We ran HSE06 on BaCaAuO2Cl [P2/m] and found that its mean nearest-neighbour (NN) distance of barium for a coordination number of 3 is 2.557 Å and its mean nearest-neighbour (NN) distance of calcium for a coordination number of 3 is 2.271 Å.